Simulation summary

Compound; Symmetry; Case; Method; Result
B1 lanthanum monosulfide; -; -; r²SCAN; "shear modulus (isotropic average) 41.3 GPa; E (polycrystalline average) 107 GPa; ν (polycrystalline) 0.290; single-crystal elastic constant C11 201 GPa; single-crystal elastic constant C12 26.6 GPa; single-crystal elastic constant C13 26.6 GPa"
Ce-Pd-Bi compound Ce3Pd3Bi4; I-43d; -; r2SCAN, corrected for spin-orbit coupling; calculated band gap 0.00 eV
AgI3O9Pd; P-1; structure relaxed at the r²SCAN level; G₀W₀@r2SCAN; calculated band gap 3.50 eV
ZrPd; Cmcm; -; r2SCAN+D3; atomic volume 18.7 Å3/atom